DFT results

| crystal | symmetry | method | atomic volume [Å^3/atom] |
|---|---|---|---|
| Co₄Hf₄Si₇ (cobalt hafnium silicide) | I4/mmm | GGA-PBEsol | 13.5 |
| CrMoN₂ (chromium molybdenum nitride) | Pmm2 | SevenNet-0 (machine-learned potential) | 9.4 |